First-principles data

With r²SCAN, we obtain for the (103) surface of FePd2 (space group I4/mmm) (ending in FePd2 over FePd2) a surface energy σ of 1.63 J/m2.
Calculations on V(N) in Zn4P6ON12 (space group I-43m) with DD-RSH-CAM (remark: further charges may be stable) yield a (1−/1+) thermodynamic transition level above the valence band edge of 3.71 eV, a (1−/1+) thermodynamic transition level below the conduction band edge of 1.99 eV, a (2−/1−) thermodynamic transition level above the valence band edge of 5.57 eV, a (2−/1−) thermodynamic transition level below the conduction band edge of 0.12 eV, a (3−/2−) thermodynamic transition level above the valence band edge of 5.67 eV and a (3−/2−) thermodynamic transition level below the conduction band edge of 0.02 eV.
Calculations on the (010) Sr2Au2Bi surface (space group Cmmm) (top layer a half layer of Bi, then Sr) with r2SCAN+rVV10 yield a surface energy σ of 0.80 J/m2.
Calculations on the (100) surface of α-KHF2 (space group I4/mcm) (ending in F over KH, from the bulk band edges) with r²SCAN yield a CBM depth below vacuum of 0.71 eV.
Calculations on Al(Si) in spodumene (LiAlSi2O6) (growth conditions most conducive to defect formation) with r2SCAN with HSE06 band edges yield an E_f(q = +2, E_F = E_VBM) of 2.70 eV, an E_f(q = +1, E_F = E_VBM) of 2.26 eV, an E_f(q = 0, E_F = E_VBM) of 2.31 eV and an E_f(q = -1, E_F = E_VBM) of 3.82 eV.
With r2SCAN+U, we obtain for the (010) surface of wolframite-type NiMoO4 (space group P2/c) (ending in 2 O over Ni, from the bulk band edges) a CBM depth below vacuum of 4.32 eV.
Calculations on interstitial Zn in HgZn3Te4 (space group Pmn21) with r2SCAN+rVV10 with HSE06 band edges (remark: further charges may be stable) yield a (1+/2+) thermodynamic transition level above the valence band edge of 0.67 eV, a (1+/2+) thermodynamic transition level below the conduction band edge of 0.97 eV, a (0/1+) thermodynamic transition level above the valence band edge of 0.79 eV and a (0/1+) thermodynamic transition level below the conduction band edge of 0.86 eV.
Calculations on Er on Cd's site in CsCdAsSe3 (space group P21/c) with r2SCAN+rVV10 with HSE06 band edges (remark: 4f levels left out) yield a (1−/1+) thermodynamic transition level above the valence band edge of 1.64 eV and a (1−/1+) thermodynamic transition level below the conduction band edge of 1.19 eV.
Calculations on the (100) Ba3SiO5 surface (space group I4/mcm) (top layer Ba, then 2 O) with r²SCAN yield a surface energy σ of 0.78 J/m2.
Calculations on the (101) Sr2Sb surface (space group I4/mmm) (top layer Sr, then Sr and Sb) with r2SCAN+rVV10 yield a work function of 2.27 eV.
With r2SCAN+rVV10, we obtain for Sr2SI2 (space group R-3m) an exfoliation energy per unit area of 11.2 meV/Å², an exfoliation energy of 39 meV atom⁻¹ and an ionisation energy of the monolayer of 7.06 eV.
With r2SCAN with HSE06 band edges, we obtain for interstitial H in Ag4SiO4 (space group P42/n) (in equilibrium with the phases into which the crystal would decompose) an E_f(q = +1, E_F = E_VBM) of 0.22 eV, an E_f(q = 0, E_F = E_VBM) of 1.78 eV and an E_f(q = -1, E_F = E_VBM) of 3.54 eV.
Calculations on Ge(Ga)–F(N) in wurtzite GaN (space group P63mc) with HSE yield a (1+/3+) thermodynamic transition level above the valence band edge of 1.46 eV and a (1+/3+) thermodynamic transition level below the conduction band edge of 1.74 eV.
Calculations on the (010) LiBS2O8 surface (space group Pc) (top layer a half layer of O, then O, O, LiO, S, S, B, O, O, O, O, O, O, O, O, B, S, S, LiO, O, O, 2 O and O and, on the other side, top layer a half layer of O, then O, O, O, S, B, Li, O, S, 2 O, O, O, 2 O, S, O, Li, B, S, O, O, O, 2 O and O) with r²SCAN yield an averaged surface energy E_surf of 0.39 J/m2, an energy of occupied surface states above the valence band maximum of 1.39 eV and a tensile surface stress averaged over both faces and all in-plane directions of 0.3 N/m.
Calculations on V(Mg)[0] in Mg2Ti3O8 (space group P63mc) (magnesium-rich environment, lattice site 2b: x/a = 1/3, y/b = 2/3, z/c = 0) with r²SCAN yield an E_form of 9.61 eV.
With r²SCAN, we obtain for the (10-12) TiTe surface (space group P63/mmc) (top layer Te, then 2 Ti) an azimuthally averaged tensile surface stress of 1.6 N/m.